rhombohedral Ti₆Li₃B₁₄ (R3̄m) / r2SCAN / ρ_calc: 3.46 g/cm3 / signed distance to the hull of all other phases (positive above): 5 meV per atom / cohesive energy: 6.11 eV/atom / total density of states (TDOS) at EF: 0.11 per eV per atom
triclinic GdNaGe₃₈Se₃₂S₈ (P1) / HSE06 / calculated energy band gap: 1.69 eV
monoclinic In₄Ag₃O₈ (P2/m) / r2SCAN (remark: the magnetic order is undecided) / net spin moment: 0.03 μB/atom
orthorhombic Cu₂Ba₃LiSe₃F₃ (012) surface (Pmmn) / r2SCAN / valence band maximum below the vacuum level: 3.27 eV
orthorhombic CaLiNaI₄ (Pnma) / r2SCAN / atomic volume: 37.5 Å^3/atom
trigonal Co₃Mn₂Ge (P3̄m1) / r2SCAN / atomic volume: 11.5 Å^3/atom
trigonal ZrHf₂LiS₆ (P3̄1m) / r2SCAN / ρ_calc: 5.01 g/cm3 / signed distance to the hull of all other phases (positive above): 16 meV per atom / cohesive energy: 5.56 eV/atom / total density of states (TDOS) at EF: 0.32 per eV per atom
triclinic Mo₁₆Mg₈O₅₅Te (P1) / HSEsol / atomic volume: 15.8 Å^3/atom
orthorhombic NbTi₃LaN₅ (001) surface (Pmmn) / PBEsol / surface energy: 1.07 J m⁻²
tetragonal Sn₃ZrO₈ (P4̄2₁m) / r2SCAN / ρ_calc: 6.47 g/cm3 / signed distance to the hull of all other phases (positive above): 34 meV per atom / cohesive energy: 5.49 eV/atom
orthorhombic Ni₂ScThLa₂ (Pmm2) / r2SCAN / maximum local moment m_max: 0.13 Bohr magnetons / saturation magnetic polarisation Js: 0.05 T / spin polarization ratio at the Fermi energy (absolute value): 7 % / lowest energy among non-FM spin configurations, referenced to FM: 9 meV per magnetic atom
tetragonal Al₈Ag₁₆B₇PSe₃₂ (P4̄) / r²SCANh / atomic volume: 22.2 Å^3/atom
monoclinic SbAsO₃ (P2₁/c) / r²SCAN+rVV10 / shear modulus of elasticity: 10 GPa / E-modulus: 25 GPa
tetragonal Zr₅Ge₃ (I4/mcm) / r2SCAN / ρ_calc: 7.08 g/cm3 / signed distance to the hull of all other phases (positive above): 62 meV per atom / cohesive energy: 5.82 eV/atom / total density of states (TDOS) at EF: 0.88 per eV per atom; vs expt.: Zr5Ge3 (Mn5Si3 type, P63/mcm): density 7.29 g/cm³ (x-ray density)
rhombohedral TbNaS₂ (R3̄m) / r2SCAN / bulk elastic modulus: 49 GPa
Bi2Te3 (P-3m1), (0001) surface / r²SCAN+D4 / surface energy: 0.11 J m⁻²
monoclinic Al₂Tb₂CaGeTe₈ (101̄) surface (P2₁/m) / r²SCAN+rVV10 / surface energy: 0.44 J m⁻²
orthorhombic AlHfSc (Cmmm), no spin / r2SCAN / ΔEf: -0.26 eV/atom
sudburyite (PdSb) / r²SCAN+rVV10 / ΔEf: -0.43 eV/atom
orthorhombic Ca₃GeSe₂S₂ (Pmn2₁) / G0W0 with spin-orbit coupling / calculated energy band gap: 1.38 eV
trigonal AlBeScC₂ (P3m1) / HSE06 / calculated Eg (direct): 2.45 eV
Sn4Se3S5 (R3m), interstitial Ag / r²SCAN+rVV10 (remark: may include the filling of a band) / binding energy (BE) of one additional Ag atom: 0.08 eV
hexagonal Tl₂Si₄O₉ (112̄3) surface (P6₃/m) / r2SCAN / surface energy: 1.19 J m⁻²
orthorhombic Cu₂Ni (Immm) / RPBE (remark: −0.49 eV on another face) / DFT-RPBE adsorption energy E_ads of H: -0.26 eV